VNb3N4 [#221]
functional: MACE-MPA-0 (machine-learned potential)
mean atomic volume: 10.5 Å³/atom